First-principles data

Task: estimate the r2SCAN+U result for V3Si2O8 in Pc, #7.
Answer: average Bader volume of V 8.3 Å³, average Bader volume of Si 2.9 Å³ and average Bader volume of O 12.6 Å³

Q: What does DFT-r2SCAN give for Ba3Sc2UO9 in P-3m1, #164?
A: The average Bader volume of Ba is 22.8 Å³, the average Bader volume of Sc is 8.3 Å³, the average Bader volume of U is 13.6 Å³ and the average Bader volume of O is 14.0 Å³.

Q: What does DFT-r2SCAN give for TiFeSi in P-62m, #189?
A: The average Bader volume of Ti is 9.7 Å³, the average Bader volume of Fe is 13.3 Å³ and the average Bader volume of Si is 16.5 Å³.

Q: What does r2SCAN+rVV10 give for CsRb2ScI6 in R3, #146?
A: The average Bader volume of Cs is 39.8 Å³, the average Bader volume of Rb is 31.0 Å³, the average Bader volume of Sc is 11.5 Å³ and the average Bader volume of I is 56.7 Å³.

Task: estimate the DFT-r2SCAN result for Cs3SrAs2O6 in P-3m1.
Answer: average Bader volume of Cs 35.6 Å³, average Bader volume of Sr 17.0 Å³, average Bader volume of As 21.9 Å³ and average Bader volume of O 16.9 Å³

Task: estimate the DFT-r2SCAN result for LaGa3SnS7 in P21/c, #14.
Answer: average Bader volume of La 21.9 Å³, average Bader volume of Ga 12.5 Å³, average Bader volume of Sn 25.6 Å³ and average Bader volume of S 29.2 Å³

Task: estimate the DFT-r2SCAN result for Sc3MnIn3Ge2 in P-62m, #189.
Answer: average Bader volume of Sc 12.8 Å³, average Bader volume of Mn 17.4 Å³, average Bader volume of In 23.5 Å³ and average Bader volume of Ge 27.4 Å³

Q: What does r2SCAN+rVV10 give for InSn2Bi in P4/mmm?
A: The average Bader volume of In is 25.2 Å³, the average Bader volume of Sn is 27.7 Å³ and the average Bader volume of Bi is 30.2 Å³.

Task: estimate the DFT-r2SCAN result for LiIrPt2 in Cmmm, #65.
Answer: average Bader volume of Li 3.0 Å³, average Bader volume of Ir 16.1 Å³ and average Bader volume of Pt 18.5 Å³

Q: What does DFT-r2SCAN give for KEuSiS4 in P21, #4?
A: The average Bader volume of K is 22.4 Å³, the average Bader volume of Eu is 18.1 Å³, the average Bader volume of Si is 5.4 Å³ and the average Bader volume of S is 33.6 Å³.

Task: estimate the DFT-r2SCAN result for MgHg(SeO4)2 in C2/m, #12.
Answer: average Bader volume of Mg 4.7 Å³, average Bader volume of Hg 19.4 Å³, average Bader volume of Se 8.4 Å³ and average Bader volume of O 15.7 Å³

Task: estimate the DFT-r2SCAN result for Hf2TiNi2Pd2As4 in Pm.
Answer: average Bader volume of Hf 13.5 Å³, average Bader volume of Ti 10.4 Å³, average Bader volume of Ni 12.9 Å³, average Bader volume of Pd 18.6 Å³ and average Bader volume of As 20.5 Å³

Task: estimate the r2SCAN+rVV10 result for Ba2Au4SnSb3 in P-4m2, #115.
Answer: average Bader volume of Ba 26.8 Å³, average Bader volume of Au 26.3 Å³, average Bader volume of Sn 24.5 Å³ and average Bader volume of Sb 26.3 Å³

Q: What does r2SCAN+rVV10 give for HgGa2Te2S2 in C2, #5?
A: The average Bader volume of Hg is 27.0 Å³, the average Bader volume of Ga is 15.1 Å³, the average Bader volume of Te is 37.5 Å³ and the average Bader volume of S is 28.9 Å³.

Q: What does r2SCAN+U give for Ba3VO5 in I4/mcm?
A: The average Bader volume of Ba is 23.5 Å³, the average Bader volume of V is 8.2 Å³ and the average Bader volume of O is 15.7 Å³.

Q: What does DFT-r2SCAN give for LaPdP in P63/mmc, #194?
A: The average Bader volume of La is 20.8 Å³, the average Bader volume of Pd is 20.6 Å³ and the average Bader volume of P is 22.1 Å³.